With r2SCAN+rVV10, we obtain for the (114) surface of Pt2ZnAl in I4/mmm a surface energy of 1.80 J m-2.

Calculations on the (2 0 1) facet of Ti3NbN4 in Cmmm, #65 with r²SCAN yield a surface energy of 1.40 J m-2.

With r²SCAN, we obtain for the (11-8) surface of AgHgCdTe3 in C2/m a surface energy of 0.16 J m-2.

Calculations on the (3 3 1) facet of C15 Laves phase BaPd2 in Fd-3m, #227 with r²SCAN yield a surface energy of 0.91 J m-2.

Calculations on the (0 0 1) facet of BaPdPt2 in C2/m, #12 with r²SCAN yield a surface energy of 0.85 J m-2.

With r2SCAN+rVV10, we obtain for the (01-12) surface of Ca7Mg2Sb2Te6 in R-3m (remark: may be polar) a surface energy of 0.49 J m-2.

With r²SCAN, we obtain for the (2 1 3) facet of Zn14AuInS16 in I-42m, #121 a surface energy of 0.71 J m-2.

Calculations on the (1 1 0) facet of Pb2CoTaO6 in Fm-3m, #225 (spin-unpolarized) with r²SCAN (remark: may be polar) yield a surface energy of 2.46 J m-2.

With r²SCAN, we obtain for the (2 1 0) facet of ReCoP in Pnma, #62 a surface energy of 1.91 J m-2.

With PBEsol, we obtain for the (1 3 1) facet of Pt4CuAl in Cmmm, #65 a surface energy of 1.81 J m-2.

Calculations on the (1 0 0) facet of LuGeSe3 in P21/c, #14 with r2SCAN+D4 yield a surface energy of 0.25 J m-2.

Calculations on the (10-12) facet of NaRhS2 in P-3m1, #164 with r²SCAN yield a surface energy of 0.71 J m-2.

With r²SCAN, we obtain for the (1 0 5) facet of SnGe2 in I41/amd, #141 a surface energy of 0.91 J m-2.

Calculations on the (0 1 1) facet of LaZr2N4 in Pnma, #62 with r²SCAN yield a surface energy of 1.06 J m-2.

With r²SCAN, we obtain for the (1 1 0) facet of SrY4Si3O13 in P1, #1 a surface energy of 1.30 J m-2.

Calculations on the (01-2) surface of (N2O)(SO2F2)3 in P1 with r2SCAN+rVV10 yield a surface energy of 0.10 J m-2.

With r²SCAN, we obtain for the (1 0 0) facet of HfCoGa5 in P4/mmm, #123 (spin-unpolarized) a surface energy of 1.18 J m-2.

With r²SCAN, we obtain for the (1 1 0) facet of Ti3O in Cmmm, #65 a surface energy of 2.57 J m-2.

With r²SCAN, we obtain for the (1 1 2) facet of Ta10C9 in C2/m, #12 a surface energy of 2.90 J m-2.

With r²SCAN, we obtain for the (2 1 1) facet of BeZnGe2As4 in P-42c, #112 a surface energy of 0.86 J m-2.

Calculations on the (1 0 0) facet of LiCo2Ni6Ga9As2 in P2/m, #10 (spin-unpolarized) with PBEsol yield a surface energy of 1.29 J m-2.

With r2SCAN+rVV10, we obtain for the (0 0 1) facet of Bi3Mn2SbSeS7 in Cm, #8 a surface energy of 0.27 J m-2.

Calculations on the (1 1 2) facet of Cs2GaReN4 in I-4, #82 with r2SCAN+rVV10 yield a surface energy of 0.75 J m-2.

Calculations on the (1 0 -2) facet of MnCd5In in P1, #1 with r²SCAN yield a surface energy of 0.52 J m-2.